Computed values

Formula & Symmetry & Functional & Volume [Å³ per atom] \\
\hline
Ca2IrPd7Al2 & Pmmm & DFT (r2SCAN) & 16.0 \\